DFT results

At the TASK level, a Si vacancy plus 2 H atoms near the interface of Si<sub>3</sub>N<sub>4</sub> on an Si(001) substrate (1.2 Å from interface 1 on the Si side) (remark: one site in one model; shallow levels aren't counted; includes a wider rearrangement of the stack) shows a q for all E<sub>F</sub> within the Si band gap of 0.00 e.
According to HISS, B on Si's site near the interface of SiO2 on Si(001) (model 2) (8.0 Å from interface 1 on the Si side) (remark: one site in one model; shallow levels aren't counted) has a q for all E<sub>F</sub> within the Si band gap of -1 e.
At the hybrid DFT (HSE06) level, an O vacancy near the interface of HfO2/SiO2 on Si(001) (model 2) (3.7 Å deep in a-HfO<sub>2</sub>, measured from interface 3, the 2nd SiO<sub>2</sub>/HfO<sub>2</sub> interface, 3-fold Hf-coordinated site) (remark: one site in one model; shallow levels aren't counted; a lower structure may be missing) shows a q for all E<sub>F</sub> within the Si band gap of 2 e.